First-principles data

Compound & Space group & System & Theory & Remark & Result \\
\hline
amorphous In-Ga-Zn oxide (In:Ga:Zn = 2:2:1) & - & O atom (bonded to 1 In and 2 Ga at 1.87 to 2.14 Å), defect-free, quenched sample 7 & r²SCAN & such values missed their lab check; a learned potential made the glass & C_Q(¹⁷O) 5.12 MHz; EFG asymmetry parameter η 0.21 \\
cubic Mo3Al & Pm-3n, No. 223 & migration of the F interstitial, at the highest-energy saddle point for 3D diffusion, F coordinated by 3 Mo and 2 Al & r²SCAN & rough, from a coarse k-mesh & relaxation volume ΔV_rel 11.3 Å3 \\